Simulation summary

[GLLB-SC] tin dioxide, (001) film, about 8 Å thick: calculated smallest direct gap = 2.530 eV
[DFT (PBE)] LiC6 (Cmmm), N substituting for C, 1 in 24: density of states within about 0.4 eV of the Fermi level = 0.159 states/eV per atom
[DFT (PBEsol)] ordered In0.25Al0.75N (P3m1): formation energy = -1.02 eV/atom
[DFT (PBEsol)] Zr2GeSiO8 (I-4), point defect V_O⁰ (next to 1 Ge), 24-atom cell, from the pure elements: formation energy = 3.95 eV
[MACE-MPA-0 (machine-learned potential)] YPt5 (P6/mmm), point defect Sc_Y, 1 in 6: substitution energy = 1.08 eV
[DFT-LDA] AgCu (P3m1), (11-20) surface, 6.9 Å film: density of states within about 0.2 eV of the Fermi level = 0.289 states/eV per atom
[PET-OMat-S (machine-learned potential)] PdS (P42/mmc): bulk modulus = 95 GPa
[DFT-LDA] ordered W0.5Mo0.5 (Imma), (010) slab, 8.9 Å film: calculated band gap = 0.00 eV
[r2SCAN meta-GGA] WMoSe3Te (P3m1), point defect I_Se (site 6 of 6), 16.7% I (remark: doubtful): net spin moment of the cell = 0.208 μB, largest spin moment on one atom = 0.125 μB
[DFT (PBEsol)] SrMg2FeH8 (P-3m1): volume = 9.3 Å³/atom
[MACE-MPA-0 (machine-learned potential)] Co2NiRuSi8 (Pmm2): volume = 13.6 Å³/atom
[r2SCAN+rVV10] Heusler Ru2TiSn, (110) slab, 8.8 Å film (remark: doubtful): density of states within about 0.2 eV of the Fermi level = 0.507 states/eV per atom
[DFT (PBEsol)] double perovskite LiLa2TaO6: bulk modulus = 104 GPa
[DFT (PBE)] HfNbCrN3 (P3m1), neutral Cr vacancy, 24-atom cell, from the pure elements: formation energy = -0.31 eV
[RPBE] BaZrAl4Ge4 (P2/m) (remark: doubtful: it includes the strain energy of another functional's geometry): formation energy = -0.19 eV/atom
[r2SCAN meta-GGA] HfZr4C2N3 (Cm): density of states within about 0.4 eV of the Fermi level = 0.235 states/eV per atom